{"compound": "La2AgAl6Si4", "space_group": "R-3m", "method": "r²SCAN", "ΔE_f [eV per atom]": -0.4}
{"compound": "Ni2Zn3", "space_group": "R-3m", "method": "r²SCAN", "ΔE_f [eV per atom]": -0.2}
{"compound": "BaRu4Sn6", "space_group": "I-42m", "method": "r²SCAN", "ΔE_f [eV per atom]": -0.2}
{"compound": "MgCoP2O7", "space_group": "C2", "method": "r²SCAN+U", "ΔE_f [eV per atom]": -2.5}
{"compound": "CaTi8S16", "space_group": "P-3m1", "method": "r²SCAN+rVV10", "ΔE_f [eV per atom]": -1.6}
{"compound": "Rb3AgNp2O9", "space_group": "P-3m1", "method": "r²SCAN", "ΔE_f [eV per atom]": -2.3}
{"compound": "Cs2RbK(TeO3)2", "space_group": "P-3m1", "method": "r²SCAN", "ΔE_f [eV per atom]": -1.6}
{"compound": "NiMn5Cl12", "space_group": "C2/m", "method": "r²SCAN+U+rVV10", "ΔE_f [eV per atom]": -1.5}
{"compound": "C8H4KNO2", "space_group": "P2_1/c", "method": "r²SCAN+rVV10", "ΔE_f [eV per atom]": -0.4}
{"compound": "VFe4Sn", "space_group": "F-43m", "method": "r²SCAN", "ΔE_f [eV per atom]": 0.0}
{"compound": "Ta2Nb4W", "space_group": "P-1", "method": "r²SCAN", "ΔE_f [eV per atom]": 0.0}
{"compound": "Ba2CuSi3", "space_group": "Fddd", "method": "r²SCAN", "ΔE_f [eV per atom]": -0.5}
{"compound": "GdCuOTe", "space_group": "P4/nmm", "method": "r²SCAN", "ΔE_f [eV per atom]": -2.0}
{"compound": "VCrGe", "space_group": "Pnma", "method": "r²SCAN", "ΔE_f [eV per atom]": -0.2}
{"compound": "Ba2MgCu2", "space_group": "P4/mbm", "method": "r²SCAN", "ΔE_f [eV per atom]": 0.0}
{"compound": "Li2AlCrO4", "space_group": "P2/m", "method": "r²SCAN+U", "ΔE_f [eV per atom]": -2.7}
{"compound": "Cs2SrI2Cl2", "space_group": "I4/mmm", "method": "r²SCAN+rVV10", "ΔE_f [eV per atom]": -2.3}
{"compound": "RbLaMgTe3", "space_group": "Cmcm", "method": "r²SCAN+rVV10", "ΔE_f [eV per atom]": -1.5}
{"compound": "HfSnS4", "space_group": "C2/m", "method": "r²SCAN+rVV10", "ΔE_f [eV per atom]": -1.1}
{"compound": "UBr2F2", "space_group": "C2/m", "method": "r²SCAN+rVV10", "ΔE_f [eV per atom]": -2.8}
{"compound": "Li4Ho3SbSe8", "space_group": "R-3m", "method": "r²SCAN", "ΔE_f [eV per atom]": -1.6}
{"compound": "Y4CoGe8", "space_group": "Pmm2", "method": "r²SCAN", "ΔE_f [eV per atom]": -0.7}
{"compound": "Mg2RhGa3", "space_group": "P63/mmc", "method": "r²SCAN", "ΔE_f [eV per atom]": -0.4}
{"compound": "Ba3In2(AsO4)4", "space_group": "P2_1/c", "method": "r²SCAN", "ΔE_f [eV per atom]": -2.1}